With r2SCAN, we obtain for a thin film exposing the (010) face of HfZr<sub>3</sub>Nb (about 14 Å thick (on the ordered crystal's own axes), with Ti for the outermost Zr) a work function of 3.9 eV.

With r2SCAN+SOC, we obtain for the (1 0 0) tetragonal Ta<sub>2</sub>Nb surface (I4/mmm, no. 139) (6.6 Å film) a work function of 3.9 eV.

With r2SCAN, we obtain for the (100) surface of Co3Ag2Cu2 (I4mm) (5.3 Å film) a work function of 4.4 eV.

With optB88-vdW, we obtain for the (0 0 1) tetragonal PtCu<sub>4</sub> surface (I4/m, no. 87) (5.5 Å film) (remark: doubtful: the k-mesh, or the interpolation on it, may be too coarse) a work function of 5.0 eV.

Calculations on the (1 0 0) tetragonal PdFeOTe surface (P4/nmm, no. 129) (7.7 Å film) with LDA yield a work function of 4.9 eV.

With r2SCAN+rVV10, we obtain for the (11-20) surface of Ir3Pt (R-3m) (6.8 Å film) a work function of 5.0 eV.

With r2SCAN+SOC, we obtain for the (0 0 1) monoclinic Au<sub>2</sub>Ag<sub>8</sub>Zn surface (C2/m, no. 12) (12.3 Å film) a work function of 4.3 eV.

Calculations on the (1 1 1) cubic Ba<sub>6</sub>Sr<sub>2</sub>Pd surface (Fm-3m, no. 225) (7.2 Å film) with PBEsol yield a work function of 2.3 eV.

Calculations on Bi<sub>Sb</sub> in a sheet of SbSe<sub>2</sub> (1 in 12) with PBEsol yield a work function of 5.3 eV.

Calculations on the (1 1 0) orthorhombic Ir<sub>2</sub>Ni surface (Immm, no. 71) (13.0 Å film) with optB88-vdW yield a work function of 5.5 eV.

With r2SCAN+D3(BJ)-ATM, we obtain for an atomically thin sheet of monoclinic PdBr<sub>3</sub> (C2/m, no. 12) (3 layers) a work function of 6.0 eV.

With rev-vdW-DF2, we obtain for the (11-20) hexagonal NbAu<sub>2</sub> surface (P6/mmm, no. 191) (4.6 Å film) a work function of 5.3 eV.

With LDA, we obtain for the (100) surface of LaPdGeN (P4/nmm) (7.9 Å film) a work function of 3.3 eV.

With r2SCAN+SOC, we obtain for the (1 1 0) cubic LiMoOsAl surface (F-43m, no. 216) (6.4 Å film) a work function of 4.1 eV.

Calculations on the (0 0 1) orthorhombic MgY<sub>6</sub>Ru<sub>5</sub> surface (Immm, no. 71) (21.6 Å film) with rev-vdW-DF2 yield a work function of 3.7 eV.

With LDA, we obtain for the (0 1 0) orthorhombic La<sub>2</sub>CuSn<sub>6</sub> surface (Amm2, no. 38) (8.9 Å film) a work function of 4.1 eV.

With HSE06, we obtain for the (1 0 0) orthorhombic ZrNbSb surface (Pnma, no. 62) (7.3 Å film) a work function of 2.7 eV.

With PBEsol, we obtain for the (0 1 0) monoclinic ScPdAu<sub>4</sub> surface (C2/m, no. 12) (12.9 Å film) a work function of 4.9 eV.

Calculations on the (1 0 0) tetragonal Sc<sub>2</sub>ZrIn surface (I4/mmm, no. 139) (8.8 Å film) with HSE06 yield a work function of 3.4 eV.

Calculations on the (1 1 0) monoclinic La<sub>2</sub>PdZn surface (P2<sub>1</sub>/m, no. 11) (10.6 Å film) with HSE06 yield a work function of 3.7 eV.

Calculations on the (110) surface of SnSeTe (C2/m) (7.6 Å film) with PBEsol yield a work function of 4.8 eV.

With HSE06, we obtain for the (3 1 1) cubic NbIr<sub>3</sub> surface (Pm-3m, no. 221) (4.7 Å film) a work function of 4.9 eV.

With BLYP, we obtain for the (0 1 0) monoclinic Zr<sub>6</sub>N<sub>5</sub>O surface (C2/m, no. 12) (9.7 Å film) a work function of 2.6 eV.

With vdW-DF-cx, we obtain for the (1 1 0) inverse Heusler Mn<sub>2</sub>CoGe surface (8.0 Å film) (remark: doubtful) a work function of 4.4 eV.